First-principles data

According to PBE, the (11-20) surface of CuPt-type In<sub>0.5</sub>Al<sub>0.5</sub>P (film 8.0 angstroms in thickness) has an electron affinity of 4.22 eV.

At the LDA level, a 2D sheet of 3R-NbSe<sub>2</sub> (thickness 1 layer) shows a cleavage energy of 0.31 J/m2.

At the HSE06@PBE level, the (11-20) surface of wurtzite ZnS (P63mc) (3.8 Å film) shows an ionization energy of 7.19 eV. Measurements on ZnS (phase not stated) find an ionisation energy of 7.5 eV (photothreshold).

According to r²SCAN, the (11-20) surface of MgBe<sub>2</sub>As<sub>2</sub> (P-3m1) (film 7.5 angstroms in thickness) has a mean distance to the nearest neighbour of 2.318 Å, a distance between the film's outermost nuclei of 5.997 Å and a shortest distance between two atoms of 2.202 Å.

At the rVV10 level, a neutral Te vacancy defect (site 3 of 5) in ordered WS<sub>0.75</sub>Te<sub>1.25</sub> (P3m1) (48-atom cell, μ<sub>i</sub> = μ<sub>i</sub>(pure element)) shows a formation energy of 1.72 eV.

At the LDA level, P replacing Se (site 5 of 6) in Mg<sub>3</sub>Cd<sub>2</sub>ZnSe<sub>6</sub> (Cm) (doped with 5.56% phosphorus) shows a net spin moment of the cell of 0.917 μB and a largest spin moment on one atom of 0.403 μB.

According to PBEsol, the (110) surface of Ti<sub>2</sub>ZrCN<sub>2</sub> (I4/mmm) (film 6.6 angstroms in thickness) has a density of states within about 0.2 eV of the Fermi level of 0.284 states/eV per atom.

At the r²SCAN level, the (100) surface of LaRhSi<sub>3</sub> (I4mm) (film 12.7 angstroms in thickness) shows a surface energy of 1.21 J/m2.